According to DFT (r2SCAN), SnMoO₄ in I4₁md, No. 109 has an orbital-resolved DOS at E_F for Sn 5s (eV⁻¹ per Sn atom) of 0.006, an orbital-resolved DOS at E_F for Sn 5p (eV⁻¹ per Sn atom) of 0.008, an orbital-resolved DOS at E_F for Mo 4d (eV⁻¹ per Mo atom) of 0.48 and an orbital-resolved DOS at E_F for O 2p (eV⁻¹ per O atom) of 0.053.